MS2 predicts that CaSnSeS (space group I-4m2) (remark: doubtful: it includes the strain energy of another functional's geometry) has an enthalpy of formation of -1.3 eV per atom.

GGA-PBEsol gives a (100)-oriented surface of Y-Co-Ga compound YCo2Ga2 (space group P4/nmm) (slab thickness = 6.0 Å) a ⟨dNN⟩ of 2.405 Å, a slab thickness between the outermost nuclei of 4.301 Å and a minimum distance between any two atoms of 2.236 Å.

GGA-PBEsol predicts that a (11-20)-oriented surface of Ti-Ru-Zn compound Ti3Ru4Zn (space group R-3m) (slab thickness = 6.4 Å) has a theoretical bandgap energy of 0.0 eV.

HISS+SOC predicts that a (100)-oriented surface of SrMg2O3 (strontium magnesium oxide) (space group Immm) (slab thickness = 10.0 Å) has a theoretical Eg^dir of 4.327 eV.

r²SCAN+rVV10 gives substitutional Ni on the Pt site in Ca-Pt-Sn compound Ca2Pt3Sn (space group R-3m) (site fraction 1/12) a substitution energy of 1.2 eV.

GGA-PBEsol gives a (110)-oriented surface of Nb-Ru-In compound Nb2Ru3In (space group P4/mmm) (slab thickness = 6.7 Å) a theoretical bandgap energy of 0.0 eV.

DFT-LDA predicts that substitutional P on the S site in W2STe3 (space group Pmn2_1) (site fraction 1/4) (remark: doubtful: it includes the strain energy of another functional's geometry) has a substitution energy of 1.6 eV.

PET-OMat-S (machine-learned potential) gives Pd6Au5In (space group Immm) a lowest zone-center optical phonon frequency (negative if imaginary) of 58.11 1/cm.

r²SCAN predicts that a neutral Sc vacancy in Sc2HfIr9 (space group P4/mmm) (24-atom cell) has a mean outward displacement of first-shell atoms from the defect site of -0.101 Å and a maximum host-atom displacement Δr_max of 0.164 Å.

HSE gives Cs2Cd2OSe2 (space group C2/m) an enthalpy of formation of -1.1 eV per atom.

HSE predicts that a (100)-oriented surface of Ta-Nb-Mo compound TaNb6Mo2 (space group C2/m) (slab thickness = 9.7 Å) (remark: doubtful: it includes the strain energy of another functional's geometry) has a γ_surf of 3.0 J/m2.

MS1 gives Sc2Si3 (scandium silicide) (space group Fdd2) (remark: doubtful: it includes the strain energy of another functional's geometry) an enthalpy of formation of -0.5 eV per atom.

HSE predicts that a slab model of the (001) surface of Ti2NbGe6 (titanium niobium germanide) (t_film ≈ 14 Å, surface ∥ parent {0001}_hex, Mo replacing the outermost Ti) has a theoretical bandgap energy of 0.0 eV.

r²SCAN predicts that a neutral Ti vacancy in Cu4TiTe4 (copper titanium telluride) (space group I-42m) (36 atoms per supercell, pure elements as reference) has an E_form of 3.2 eV.

DFT-LDA gives a 2D sheet of cobalt(III) chloride (space group P-31m) (4-layer slab) an ionisation energy of 6.6 eV.

HSE gives a neutral Au vacancy (next to 6 In and 3 Y) in Y-Au-In compound YAuIn (space group P31m) (27 atoms per supercell, pure elements as reference) (remark: doubtful: it includes the strain energy of another functional's geometry) an E_form of 1.7 eV.

r²SCAN+rVV10 gives substitutional Cd on the Sb site (site 3 of 3) in hexagonal Sb2Te (space group P-3m1) (site fraction 1/24) an a-axis lattice constant of 4.296 Å, a cell parameter along the c axis of 17.71 Å, a doped-site bond distance d_avg, averaged over the 3 nearest neighbours of 2.855 Å and a ΔV/V (per-atom volumes) of -1.121 %.

GGA-PBEsol predicts that substitutional Sn on the As site (site 2 of 2) in Ga6P3As2Sb (space group Cm) (site fraction 1/6) has a theoretical highest occupied to lowest unoccupied eigenvalue gap of 0.000 eV.

r²SCAN gives neutral C on the N site (site 2 of 2) in a sheet of zinc tetracyanoborate (19-atom simulation cell) (remark: doubtful) an EA of 8.9 eV.

HSEsol predicts that substitutional Al on the vanadium site in MgV2P2O10 (space group C2/m) (site fraction 1/6) (remark: doubtful) has a theoretical max. energy gap near EF of 2.231 eV.

optB86b-vdW predicts that the Ta-Os-Ru compound Ta12OsRu3 (space group I4/mmm) has a volume of 17 A^3/atom.

r²SCAN predicts that a (11-20)-oriented surface of Sr-Mg-Au-Ag compound SrMgAuAg (space group R3m) (slab thickness = 14.0 Å) has a ⟨dNN⟩ of 2.863 Å, a slab thickness between the outermost nuclei of 11.74 Å and a minimum distance between any two atoms of 2.672 Å.

rVV10 gives a sheet of Mg2BrI3 (space group Pm) (1 layer) an EA of 2.9 eV.

r²SCAN predicts that a (100)-oriented surface of SrInP (strontium indium phosphide) (space group Pnma) (slab thickness = 11.1 Å) has a γ_surf of 0.8 J/m2.